Calculated properties

monoclinic Br1 Cl1 Ga2 Te2 (Cm) by HSE06 => theoretical band gap 1.84 eV
CsScCl2F2 (P4/mmm) by HSE06 => theoretical band gap 6.18 eV
Na3LiP2O7 (C2221) by HSE06 => theoretical band gap 6.93 eV
α-AlAsO₄ by GW (G0W0 from r²SCAN) => theoretical band gap 8.01 eV
monoclinic H1 I2 Np1 (Cm) by HSE06 => theoretical band gap 2.98 eV
Cu6IrO8Cl (Fm-3m) by HSE06 => theoretical band gap 2.46 eV
Sc2TeSe2 (Immm) by GW (G0W0 from r²SCAN) => theoretical band gap 1.77 eV
trigonal K1 O6 Sb1 Te1 (P312) by HSE06 => theoretical band gap 4.61 eV